compound; symmetry; case; theory; formation energy E_f [eV]
Li11Mg; #187; neutral Li vacancy (site 2 of 6), 48-atom host supercell, Li-rich regime; MACE-MPA-0 (machine-learned potential); 0.6